DFT results

Cs2SrZn2Se4 (C2/m) / r2SCAN meta-GGA / volume 31.5 Å³ per atom
Tl2ZnI4 (P21), neutral Zn vacancy, 28-atom cell, from the pure elements / DFT (PBEsol) / formation energy 2.92 eV
YBO2Se (Cmc21) / r2SCAN meta-GGA (remark: doubtful) / hole mass (harmonic mean over directions) 0.738 m_e
BaSrPbF6 (Imm2) / PET-MAD-S 1.6 (machine-learned potential) / bulk modulus 69 GPa
Pb8Mg2TeS5Se4 (Amm2) / HSE06 hybrid DFT / volume 27.3 Å³ per atom
Cs2AuCdO (P21/m), (010) facet, thickness t = 7.3 Å / DFT (PBEsol) / density of states within about 0.2 eV of the Fermi level 0.354 states/eV per atom
CsLaTe2 (R-3m) / r2SCAN+D3(BJ)-ATM / calculated widest gap near the Fermi level 1.959 eV / calculated gap between filled and empty levels 1.959 eV
Cd3Zn2SSe4 (Cm), neutral Se interstitial, 30-atom cell, from the pure elements / DFT-LDA (remark: doubtful: it includes the strain energy of another functional's geometry) / formation energy 1.34 eV
Ga3AlNP3 (Pmm2), silicon-on-gallium substitution (Si_{Ga}) (site 3 of 3), 1 in every 12 substituted / DFT (PBEsol) / calculated widest gap near the Fermi level 0.715 eV / calculated gap between filled and empty levels 0.000 eV
W3FeB3 (Cmcm), Mo substituting for W (15-fold site), 1 in 18 / HISS / density of states within about 0.4 eV of the Fermi level 0.349 states/eV per atom
Sr2Sn3O8 (C2/m), P substituting for O (site 2 of 3), 1 in 16 / WC / net spin moment of the cell 1 μB / largest spin moment on one atom 0.685 μB
Pt2SSe2Te (Pm), phosphorus-on-tellurium substitution (P_{Te}) (site 2 of 2), 1 in every 4 substituted / HSE06+D3(BJ) / density of states within about 0.4 eV of the Fermi level 0.129 states/eV per atom
Mg2ZnWO6 (R3), gallium-on-magnesium substitution (Ga_{Mg}) (site 2 of 2), 1 in every 8 substituted / DFT-LDA (remark: doubtful) / net spin moment of the cell 0.001 μB / largest spin moment on one atom 0.000 μB
TiRu6Al5 (Cmmm) / DFT (PBEsol) / volume 13.3 Å³ per atom
Cs4Sn2BrCl3I4 (C2/m) / TM (remark: doubtful: it includes the strain energy of another functional's geometry) / energy of mixing from Cs2SnCl2I2 and Cs2SnBr2I2 in the I4/mmm structure 1.268 meV/atom
SnNb2MoS8 (P3m1), Sb substituting for Nb (site 2 of 2), 1 in 6 / rVV10 / density of states within about 0.4 eV of the Fermi level 0.366 states/eV per atom / spin polarisation near the Fermi level -1.35 % / largest spin moment on one atom 0.124 μB
TiMo2 (I4/mmm), (110) facet, thickness t = 6.6 Å / HSE06 hybrid DFT / work function 4.67 eV
PdNi4, thin film exposing the (110) face, approx. thickness: 9 Å, orientation: {100} (parent cubic basis), substitution: Pt for outermost Pd / DFT-LDA / density of states within about 0.2 eV of the Fermi level 1.775 states/eV per atom / spin polarisation near the Fermi level -74.47 % / largest spin moment on one atom 0.753 μB
Cd3PCl3 (Pm), lithium-on-cadmium substitution (Li_{Cd}) (site 2 of 3), 1 in every 12 substituted / HSE06 hybrid DFT / calculated gap between filled and empty levels 0.000 eV
Sb2Te5, 2D sheet / r2SCAN meta-GGA / ionization energy 5.19 eV
CaZrO3 (R-3), (10-11) facet, thickness t = 9.2 Å / DFT (PBEsol) / electron affinity 1.45 eV
Ti5Fe4Rh (P4/mmm) / DFT (PBEsol) / volume 12.8 Å³ per atom
B2 RuAl (Pm-3m) / PBEsol+DMFT / largest lasting moment of a d shell in the paramagnet 0.111 μB / largest instantaneous moment of a d shell 1.411 μB
lithium niobate-type MgTiO3, cadmium-on-magnesium substitution (Cd_{Mg}), 1 in every 8 substituted / r2SCAN meta-GGA / lattice constant a 5.111 Å / lattice constant c 13.77 Å / mean distance from the doped site to its 6 nearest neighbours 2.272 Å / change in volume per atom 1.849 %
HfPtSi (P21/m), (010) facet, thickness t = 5.8 Å / r2SCAN meta-GGA / work function 4.50 eV
Sc2CoAl3 (P63/mmc), (10-10) surface, 13.6 Å film / EV93 / density of states within about 0.2 eV of the Fermi level 0.686 states/eV per atom
HfMoWO9 (P4mm) / DFT (PBEsol) / volume 14.7 Å³ per atom
Ga5PAs2Sb2 (Cm), (010) facet, thickness t = 8.2 Å / DFT-LDA / electron affinity 4.19 eV
YAgS2 (P3m1) / SevenNet-0+D3(BJ) (machine-learned potential) / volume 22.8 Å³ per atom
UB12 (Fm-3m), (001) facet, thickness t = 11.1 Å / rVV10 (remark: doubtful: it includes the strain energy of another functional's geometry) / surface energy 4.10 J/m²
Hf4ZrS8Te2 (P3m1) / r2SCAN meta-GGA / density of states within about 0.4 eV of the Fermi level 0.207 states/eV per atom
chalcopyrite CdSiAs2 (I-42d), bismuth-on-cadmium substitution (Bi_{Cd}), 1 in every 8 substituted / r2SCAN meta-GGA / substitution energy 2.33 eV